Computed values

We ran HSE06 ΔSCF on r2SCAN+rVV10 geometries on a C atom (bonded to 3 H and N; one of 6 alike) of intact adsorbed Al(NMe2)3 on clean (0001)-oriented α-Al2O3 surface (coverage 0.73 per nm²) (remark: not checked against measurements; partly dissociated, with a bond stretched by over 18%) and found that its C 1s core-electron binding energy shift (ΔCEBE) from C bonded to 3 H and N in an isolated Al(NMe2)3 molecule is -0.44 eV.